Computed values

Crystal; Symmetry; System; Functional; Remark; Formation energy [eV]
Pb3Sn2SSe4; No. 139; neutral Pb antisite on the Sn site, 30-atom cell, from the pure elements; HSE06; doubtful: the cells may differ in a second way, such as a distortion that only some of them made, so their differences needn't come from the stated change; -0.48
SrLaTi2O6; Pmn21; neutral La-on-Sr antisite, 40-atom cell, from the pure elements; r2SCAN; -; -0.16
Zr2Ti6Si7Ge; Cm; neutral Zr vacancy, 32-atom cell, from the pure elements; r2SCAN; -; 3.70
La2Au2Al; No. 127; neutral vacant Au site, 30-atom cell, from the pure elements; PBEsol; -; 1.65
AgGa2Se4; No. 111; neutral vacant Ga site, 28-atom cell, from the pure elements; MACE-MPA-0 (machine-learned potential); -; 3.27
Ni3InSn5; No. 191; neutral vacant Sn site (next to 6 Ni), 27-atom cell, from the pure elements; PBEsol; doubtful: it relaxed to a cell whose proportions differ from the given one's by over 8%; 2.35
InAl5As5Sb; No. 8; neutral vacant Al site (site 4 of 5), 36-atom cell, from the pure elements; PET-OMat-S (machine-learned potential); -; 3.06
Sr2IrN2; No. 139; neutral vacant N site, 25-atom cell, from the pure elements; PBEsol; -; 2.76
HfZrN2; No. 59; neutral vacant Zr site, 32-atom cell, from the pure elements; HSE06; doubtful: it includes the strain energy of another functional's geometry; 4.16
Ga3PAsSb; No. 1; neutral Cu at an interstitial site, 24-atom cell, from the pure elements; PET-MAD-S 1.6 (machine-learned potential); -; 1.51
La3Rh2In3; No. 2; neutral vacant La site (14-fold site), 32-atom cell, from the pure elements; mBEEF; doubtful: it includes the strain energy of another functional's geometry; 2.66
Rh3Al; No. 127; neutral Al antisite on the Rh site (12-fold site), 32-atom cell, Al-rich; HSE06; doubtful: it includes the strain energy of another functional's geometry; -1.83